Within transition-state theory on PBE0-D3(BJ), the gas-phase reaction Rh(MeCp)(CO)2 + H2 → RhH(CO)2 + MeCpH (remark: not checked against measurements; the saddle lies below the separated products; oxidative addition wasn't searched) is found to have a base-10 logarithm of the per-molecule reaction rate in s⁻¹ at 200 °C and p(co-reactant) = 100 Pa of -10.6, a base-10 logarithm of the per-molecule reaction rate in s⁻¹ at 300 °C and p(co-reactant) = 100 Pa of -8.1 and a base-10 logarithm of the per-molecule reaction rate in s⁻¹ at 400 °C and p(co-reactant) = 100 Pa of -6.3. the gas-phase reaction Ta(OMe)5 + HF → TaF(OMe)4 + MeOH was studied in transition-state theory on r²SCAN-D4//PBE0-D3(BJ) (remark: not checked against measurements; the reactants first form a complex; a lower saddle may have been missed; the barrier from the reactants' complex may be much higher), where its base-10 logarithm of the per-molecule reaction rate in s⁻¹ at 200 °C and p(co-reactant) = 100 Pa equals 6.7, its base-10 logarithm of the per-molecule reaction rate in s⁻¹ at 300 °C and p(co-reactant) = 100 Pa equals 5.9 and its base-10 logarithm of the per-molecule reaction rate in s⁻¹ at 400 °C and p(co-reactant) = 100 Pa equals 5.3.